o-ZrO2 (Pca2₁, polar), (011) film at -2% biaxial strain | r²SCAN (remark: not checked against measurements) | ⟨ε^S⟩, static relative permittivity: 24.6 | through-thickness static dielectric constant at fixed strain: 26.7 | tr(ε∞)/3: 5.05 | κ along the long axis a (static, fixed strain): 20.6 | constant-strain static dielectric constant, b-axis component: 26.7 | εcc(0) at fixed strain, c being the polar axis: 26.6
amorphous In-Ga oxide (In:Ga = 2:1), In atom (with a share of the trapped electrons; neighbours O at 2.09, 2.25, 2.35, 2.40, 2.42 and 2.46 Å; nearest metal In at 2.90 Å; 6.41 Å from the defect) at interstitial H (charge -1; as a hydroxyl; nearest metals Ga at 2.3 Å, In at 2.6 Å, Ga at 2.7 Å, In at 3.0 Å and Ga at 3.5 Å) | r²SCAN (remark: not checked against measurements; a learned potential made the glass; it may ionize in a larger cell; metals trap two of the electrons, and in HSE06 such forms are almost never as stable as charge +1; includes a lasting rearrangement of the glass; without the cell's charged background, about 0.2 eV higher per unit of positive charge; with the core hole its sign may differ) | initial-state contribution to the In 1s binding energy shift from the average over In atoms in the defect-free film: 0.17 eV | defect-induced initial-state shift in the In 1s binding energy of the same atom: 0.19 eV
C (Fd-3m), Hf on C's site, net spin 0 μB at charge 0 and 1 μB at charge -1 | DD-r²SCAN + one-dimensional multiphonon theory with HSE06 coupling (remark: the carrier changes its orbital on the way; from an extrapolated curve; such values missed their lab check badly, and real capture can be far faster) | direct nonradiative multiphonon electron capture cross section at room temperature, initial charge state 0: 1.6e-15 cm²
MgO (Fm-3m), vacancy of Mg next to a vacancy of O, in its lowest form at each charge | r²SCAN (remark: not checked against measurements) | ε(2-/-) − Ev: 4.32 eV | pressure coefficient of ε(-1/-2) − EV: 19 meV/GPa | pressure derivative of the (-1/-2) level depth below the conduction-band minimum: 43 meV/GPa
fluorine-on-oxygen substitutional defect in amorphous indium-gallium-zinc oxide (In:Ga:Zn molar ratio of 1:2:1), at an O site originally bonded to Zn at 1.99 Å, In at 2.16 Å, Ga at 2.18 Å, In at 2.23 Å | DD-PBE0 (remark: a learned potential made the glass; not checked against measurements; one site in one model; includes a lasting rearrangement of the glass) | Ec − ε(-/+): -0.05 eV
gas-phase ion-pair formation e⁻ + SeH(OEt) → SeH⁻ + OEt⁺ (rearranged) + e⁻ | ωB97M-V//ωB97X-D3(BJ) (remark: not checked against measurements) | thermochemical threshold at 0 K: 6.27 eV
clean Cu(111) vs. amorphous HfO2 with 6.7 OH/nm², initial uptake of HfCl4 after the inhibitor trimethoxy(phenyl)silane (100 Pa; a full layer wherever it stays), precursor at 10 Pa | transition-state theory on rev-vdW-DF2//r²SCAN+rVV10 (no better than guessing on published processes) (remark: this method missed its lab check on sticking probabilities; first steps on ideal surfaces, not a film's selectivity; one patch of a glass that a learned potential made; the limits are for a further step that takes 1 s or no time; this approach missed its lab check on selectivity; uptake on HfO2 is rough) | lower bound on the orders of magnitude by which uptake is faster on Cu(111) than on HfO2 at 150 °C: 4.7 | lower bound on the orders of magnitude by which uptake is faster on Cu(111) than on HfO2 at 250 °C: 1.8 | lower bound on the orders of magnitude by which uptake is faster on Cu(111) than on HfO2 at 350 °C: -0.1 | upper bound on log10 of the uptake-rate ratio, Cu(111) to HfO2, at 150 °C: 13.5 | upper bound on log10 of the uptake-rate ratio, Cu(111) to HfO2, at 250 °C: 12.0 | upper bound on log10 of the uptake-rate ratio, Cu(111) to HfO2, at 350 °C: 10.9
CH2CHCHCHO/Ru(0001) | RPBE//rev-vdW-DF2 (remark: the same calculation in rev-vdW-DF2 missed its lab check) | formation energy referenced to gas-phase CH4, H2O and H2: 4.79 eV
dehydrated amorphous SiO2 with 1.4 free OH groups per nm² and strained, exposed Si atoms, reaction [C6H5N]H* + HfCl4 → [C6H5N]HfCl3* + HCl at a full inhibitor layer of aniline (bound by aniline → C6H6N* + H*; 1.4 per nm²), 1.45 nm² cell | optB88-vdW//r²SCAN+rVV10 (remark: not checked against measurements; from a constrained structure, not a true saddle; one patch of a glass that a learned potential made; the slab has a lower form) | transition-state energy relative to the separated reactants: 0.27 eV | activation barrier from the adsorbed state: 1.45 eV
the reaction PH3* → PH2* + H* on Si-terminated IrSi(011) (axes b < a < c) | optB88-vdW//rev-vdW-DF2 (remark: the same calculation in rev-vdW-DF2 missed its lab check; the saddle has no imaginary mode on a rigid slab) | barrier height from the adsorbed reactant to the transition state: 0.33 eV | transition-state energy referenced to the vapour-phase reactant: -0.86 eV
a-In–Ga–Zn–O with cation ratio In:Ga:Zn = 1:1:2, Zn atom (neighbours O at 1.91, 1.96 and 1.99 Å; H at 1.69 Å; nearest metal Zn at 2.87 Å; 1.69 Å from the defect) at interstitial H (charge -1; as H on metal; nearest metals Zn at 1.7 Å, Zn at 1.7 Å, Zn at 2.7 Å, In at 2.9 Å and Zn at 3.0 Å) | HSE06 ΔSCF on r²SCAN geometries (remark: not checked against measurements; a learned potential made the glass; usually not the lowest form at this charge; without the cell's charged background, about 0.2 eV higher per unit of positive charge) | Zn 2p BE shift vs. mean Zn BE of the defect-free film: -0.10 eV
monoclinic gallium(III) oxide, tellurium substituting for oxygen (Te_O), on the O site with 3 Ga neighbours at a mean 1.91 Å, net spin 0 μB at charge +2 and 1 μB at charge +1 | HSE (remark: a lower electronic state was found; one charge is never the lowest (negative U); one vibration describes it poorly; such values missed their lab check) | dimensionless Huang–Rhys coupling constant S for the defect relaxing in charge state +2 from its charge +1 geometry: 40 | effective harmonic phonon energy of the q = +2 potential energy curve in the +2/+1 configuration coordinate diagram: 41 meV | dimensionless Huang–Rhys coupling constant S for the defect relaxing in charge state +1 from its charge +2 geometry: 52 | effective harmonic phonon energy of the q = +1 potential energy curve in the +2/+1 configuration coordinate diagram: 31 meV